DFT results

HfCo$_{2}$RuB (P4/mmm, #123)
functional: r²SCAN
E$_{form}$: -0.40 eV/atom

CaPtSi$_{2}$ (Cmcm, #63)
functional: r²SCAN
E$_{form}$: -0.86 eV/atom